| compound | system | theory | remark | result |
|---|---|---|---|---|
| 4H-SiC | Si–Mg complex (Si(C)–Mg(Si)), 4H polytype, charge -1, C3v symmetry, local vibrational mode: the 3rd highest of 4, 2-fold degenerate, in a phonon gap | r²SCAN | - | fraction of the mode's kinetic energy on a C atom 2.40 Å from the defect's Mg atom 0.19; mode KE fraction on one C at 2.03 Å from defect Mg (max. of 3 values) 0.17; squared amplitude of the normalized mass-weighted eigenvector on a C atom 2.03 Å from the defect Mg, 2nd largest of 3 such values 0.16; fraction of the mode's kinetic energy on a C atom 2.03 Å from the defect's Mg atom (3rd largest fraction among 3 such atoms) 0.15; mode kinetic energy fraction on the defect Mg 0.11; fraction of the mode's kinetic energy on a Si atom 2.62 Å from the defect's Mg atom (larger fraction of 2 such atoms) 0.04 |
| GaN | F–Zn complex (F(i)–Zn(Ga)), charge -1, Cs symmetry, local vibrational mode: the 3rd highest of 6, mostly of atoms other than the defect's F | r²SCAN | may lie within the host's longitudinal optical band | fraction of the mode's kinetic energy on an N atom 2.40 Å from the defect's F (larger fraction of 2 such atoms) 0.27; fraction of the mode's kinetic energy on an N atom 2.40 Å from the defect's F (smaller fraction of 2 such atoms) 0.20; fraction of the mode's kinetic energy on an N atom 2.48 Å from the defect's F (larger fraction of 2 such atoms) 0.18; fraction of the mode's kinetic energy on an N atom 2.48 Å from the defect's F (smaller fraction of 2 such atoms) 0.07; mode kinetic energy fraction on the defect F 0.03 |
| InP | P–P complex (P(In)–P(In)), charge 0, C1 symmetry, local vibrational mode: the 9th highest of 15 found about its light atoms, mostly of atoms other than the defect's P and P, in a phonon gap | r²SCAN | further local modes may be missing | proportion of the vibrational mode's kinetic energy localised on one phosphorus atom 2.19 Å from the defect's phosphorus 0.57; proportion of the vibrational mode's kinetic energy localised on one phosphorus atom 2.29 Å from the defect's phosphorus 0.09; fraction of the mode's kinetic energy on a nearby In atom 0.07; proportion of the vibrational mode's kinetic energy localised on one phosphorus atom 2.22 Å from the defect's phosphorus 0.06; kinetic-energy weight of the mode on the defect P less distant from its closest P 0.04 |
| cubic Y2O3 | vacancy–N complex (v(Y)–N(O)), charge +2, C1 symmetry, local vibrational mode: the 3rd highest of 3 | r²SCAN | - | fraction of the mode's kinetic energy on one O atom 1.27 Å from the defect N atom 0.42; fraction of the mode's kinetic energy on one O atom 1.26 Å from the defect N atom 0.41; mode kinetic energy fraction on the defect N 0.18 |